First-principles data

Q: What does r²SCAN+rVV10 with HSE06 band edges give for a substitutional copper impurity at the magnesium site (Cu_Mg) in tetragonal MgZnSe2 in P-4m2, No. 115 (ordered alloy, elemental reference states for all atomic chemical potentials) (remark: not checked against measurements)?
A: The formation energy for E_F in the middle of the band gap is 2.95 eV and the lowest-formation-energy charge state at midgap is -1 e.

Task: estimate the DFT-PBEsol result for perovskite LaLuO3 ((110) film at -2% biaxial strain, space group Pnma, pseudocubic axes a ≤ b, single domain at 0 K and fixed strain) (remark: not checked against measurements).
Answer: orientationally averaged static dielectric constant 29.2, total (electronic + ionic) out-of-plane dielectric constant 26.1, static dielectric constant along a 27.7, static ε_r along b 27.7 and static dielectric constant along c 32.2